| compound | space group | theory | lattice constant a [Å] | lattice constant b [Å] | lattice constant c [Å] |
|---|---|---|---|---|---|
| SnGeSiN4 | Cm | GGA-PBEsol | 10.21 | 5.941 | 5.906 |